Computed values

formula; space group; case; functional; result
ReMoS₂Se₂; -; 2D sheet; DFT (PBE); "unit-cell parameter a 3.194 Å; b-axis lattice constant 5.655 Å; mean nearest-neighbour distance 2.438 Å; z_max − z_min of the atomic positions 3.471 Å"
NiMn; Amm2; at 10 GPa; DFT (PBEsol); "unit-cell parameter a 3.956 Å; b-axis lattice constant 2.457 Å; unit cell dimension c 4.205 Å; ρ 9.232 g/cm^3; mean nearest-neighbour distance 2.429 Å; d_min(Mn–first shell) 2.429 Å"
ZrMoP; P-62m; -; DFT (PBEsol); "unit-cell parameter a 6.881 Å; unit cell dimension c 3.416 Å; ρ 7.756 g/cm^3; mean nearest-neighbour distance 2.564 Å; d_min(Zr–first shell) 2.701 Å; maximum first-shell bond length around zirconium 2.973 Å"
Cu₂NiCo₂; R3m; (0001) biaxial strain, ε = -0.5%; DFT (PBEsol); "unit-cell parameter a 2.456 Å; unit cell dimension c 30.57 Å; ρ 9.470 g/cm^3; mean nearest-neighbour distance 2.433 Å; d_min(Cu–first shell) 2.456 Å; maximum first-shell bond length around copper 2.533 Å"
HfAl₂SrO₆; R32; -; DFT (r2SCAN); "unit-cell parameter a 5.250 Å; unit cell dimension c 12.76 Å; ρ 6.802 g/cm^3; mean nearest-neighbour distance 1.953 Å; d_min(Al–first shell) 1.848 Å; maximum first-shell bond length around aluminum 1.962 Å"
Ni₈CN; P4/mmm; nonmagnetic calculation; DFT (PBE); "unit-cell parameter a 3.734 Å; unit cell dimension c 7.450 Å; ρ 7.923 g/cm^3; mean nearest-neighbour distance 2.010 Å"
Nb₃AsP₂; Imm2; under uniaxial strain of +1% in the [100] direction; DFT (PBE); "unit-cell parameter a 3.419 Å; b-axis lattice constant 3.374 Å; unit cell dimension c 34.53 Å; ρ 6.928 g/cm^3; mean nearest-neighbour distance 2.562 Å; d_min(Nb–first shell) 2.532 Å"
GeSi₅; P3̄m1; -; DFT (PBEsol); "unit-cell parameter a 3.850 Å; unit cell dimension c 19.09 Å; ρ 2.888 g/cm^3; mean nearest-neighbour distance 2.361 Å"
Bi4AsTe4Cl; C2/m; -; PBE+D3(BJ); "unit-cell parameter a 19.70 Å; b-axis lattice constant 4.292 Å; unit cell dimension c 7.455 Å; ρ 7.729 g/cm^3; mean nearest-neighbour distance 3.034 Å; cell angle beta (conventional cell) 96.84 °"
Y₂GeSiO₇; Cm; (010) biaxial strain, ε = +0.75%; DFT (PBE); "unit-cell parameter a 7.033 Å; b-axis lattice constant 9.077 Å; unit cell dimension c 4.930 Å; ρ 4.216 g/cm^3; mean nearest-neighbour distance 1.798 Å; d_min(Ge–first shell) 1.756 Å"
ordered In₀.₄Ga₀.₆P₀.₈As₀.₂; Imm2; (010) biaxial strain, ε = -0.8%; DFT (PBE); "unit-cell parameter a 4.017 Å; b-axis lattice constant 4.068 Å; unit cell dimension c 28.54 Å; ρ 4.541 g/cm^3; mean nearest-neighbour distance 2.453 Å; d_min(In–first shell) 2.535 Å"
Fe2CoPt; Pmm2; +0.8% biaxial strain in the (001) plane; DFT (PBE); "unit-cell parameter a 2.822 Å; b-axis lattice constant 5.748 Å; unit cell dimension c 9.478 Å; ρ 11.85 g/cm^3; mean nearest-neighbour distance 2.479 Å; d_min(Co–first shell) 2.416 Å"
PbBaPI; Pmm2; external pressure of 1 GPa; DFT (PBE); "unit-cell parameter a 4.303 Å; b-axis lattice constant 5.136 Å; unit cell dimension c 8.343 Å; ρ 4.524 g/cm^3; mean nearest-neighbour distance 2.963 Å; d_min(P–first shell) 2.726 Å"
ordered In₀.₅Ga₁.₅O₃; R3; -; DFT (PBEsol); "unit-cell parameter a 5.131 Å; unit cell dimension c 13.68 Å; ρ 6.709 g/cm^3; mean nearest-neighbour distance 1.956 Å; d_min(In–first shell) 2.082 Å; maximum first-shell bond length around indium 2.260 Å"
ScGaO3; C2/m; -2.4% biaxial strain in the (010) plane; DFT (PBE); "unit-cell parameter a 12.66 Å; b-axis lattice constant 3.248 Å; unit cell dimension c 5.868 Å; ρ 4.583 g/cm^3; mean nearest-neighbour distance 1.894 Å; d_min(Ga–first shell) 1.838 Å"
VGaC₂; P3m1; -; DFT (PBE); "unit-cell parameter a 3.306 Å; unit cell dimension c 15.91 Å; ρ 4.787 g/cm^3; mean nearest-neighbour distance 1.939 Å; d_min(V–first shell) 1.796 Å; maximum first-shell bond length around vanadium 2.012 Å"
SrNi5In; Pnma; -; DFT (PBE); "unit-cell parameter a 8.269 Å; b-axis lattice constant 4.930 Å; unit cell dimension c 10.44 Å"
Hf2N2S; P63/mmc; -; DFT (PBEsol); "unit-cell parameter a 3.557 Å; unit cell dimension c 12.63 Å; ρ 10.01 g/cm^3; mean nearest-neighbour distance 2.234 Å; shortest Hf nearest-neighbor distance 2.099 Å"
AlIn₂N₃; P3̄m1; under uniaxial strain of +2.4% in the [112̄0] direction; DFT (PBEsol); "unit-cell parameter a 3.145 Å; unit cell dimension c 15.55 Å; ρ 7.329 g/cm^3; mean nearest-neighbour distance 2.188 Å; d_min(N–first shell) 2.079 Å; maximum first-shell bond length around nitrogen 2.331 Å"
RbNaHI; P4mm; +1% uniaxial strain along [001]; DFT (PBE); "unit-cell parameter a 4.336 Å; unit cell dimension c 7.531 Å; ρ 2.773 g/cm^3; mean nearest-neighbour distance 2.688 Å; d_min(H–first shell) 2.204 Å; maximum first-shell bond length around hydrogen 2.204 Å"
Tb4Ru6CoGe6; Im-3m; -; DFT (PBE); unit-cell parameter a 8.366 Å
ordered Mg₀.₆₂₅Cd₀.₃₇₅S; P222; under uniaxial strain of +0.5% in the [100] direction; DFT (PBEsol); "unit-cell parameter a 5.723 Å; b-axis lattice constant 5.714 Å; unit cell dimension c 11.42 Å; ρ 3.179 g/cm^3; mean nearest-neighbour distance 2.460 Å; d_min(S–first shell) 2.444 Å"
ReMoTa₂S₈; Cm; (100) biaxial strain, ε = +1.2%; r²SCAN+D3(BJ); "unit-cell parameter a 12.27 Å; b-axis lattice constant 3.281 Å; unit cell dimension c 11.31 Å; ρ 6.651 g/cm^3; mean nearest-neighbour distance 2.420 Å; d_min(S–first shell) 2.388 Å"
Zn5Se4Te; I-4m2; -; DFT (PBEsol); "unit-cell parameter a 4.057 Å; unit cell dimension c 28.52 Å; ρ 5.451 g/cm^3; mean nearest-neighbour distance 2.467 Å"